First-principles data

Q: What does DFT-PBEsol give for Zr4GaSnC2 (space group P-6m2)?
A: The formation energy per atom is -0.86 eV atom⁻¹.

Q: What does DFT-r2SCAN give for the YScSb(100) surface (space group P4/nmm) (4.3 Å film)?
A: The work function φ is 3.41 eV.

Q: What does DFT-HSE06 give for the neutral point defect V_N (site 3 of 5) in Nb6WC2N5 (space group P1) (28-atom cell)?
A: The average DOS within approximately ±0.4 eV of the Fermi level is 0.215 states/eV per atom.

Q: What does r²SCAN+D4 give for the neutral point defect V_Hg in Hg2SiTe4 (space group I-42m) (35-atom cell, from the pure elements) (remark: doubtful: it includes the strain energy of another functional's geometry)?
A: The formation energy is 1.72 eV.

Q: What does DFT-HSE06 give for the (11-20) surface of HgZn2S2Se (space group R3m) (9.8 Å film)?
A: The computed minimum direct band gap is 2.081 eV.

Task: estimate the r²SCAN+SOC result for TaWMo6 (space group P4/mmm).
Answer: average DOS within approximately ±0.4 eV of the Fermi level 0.458 states/eV per atom

Q: What does SCAN+rVV10 give for the point defect Br_S (site 4 of 8) in WMo4S8Se2 (space group Cm) (1 in 24)?
A: The total magnetization of the cell is 1.003 μB and the largest on-site spin moment is 0.408 μB.

Q: What does DFT-r2SCAN give for the MnCo4Al5(101) surface (space group P4/mmm) (11.1 Å film) (remark: doubtful)?
A: The mean nearest-neighbour distance is 2.443 Å, the film thickness measured between the outermost atomic centers is 10.65 Å and the minimum atomic pair distance r_min is 2.355 Å.

Task: estimate the DFT-PBEsol result for the point defect Ca_Mg (site 1 of 2) in Mg3CrPt12 (space group P4/mmm) (1 in 6).
Answer: ΔE_sub 0.23 eV

Q: What does r²SCANh give for Si substituting for O (5-fold site) in Cd2SnO4 (space group Pbam) (1 in 16) (remark: doubtful: the moment doesn't fit the electron count, so bands are partly filled on this k-mesh)?
A: The computed HOMO-LUMO energy gap ΔEHL is 0.000 eV, the total magnetization of the cell is 1 μB and the largest on-site spin moment is 0.204 μB.

Task: estimate the DFT-HSE06 result for the point defect Ge_In (next to 12 Cu, 3 In and 1 Mg) in MgCu8In3 (space group P3m1) (1 in 9).
Answer: ΔE_sub 0.60 eV

Task: estimate the DFT-PBEsol result for Hf5TaC2 (space group P3m1).
Answer: formation energy per atom -0.46 eV atom⁻¹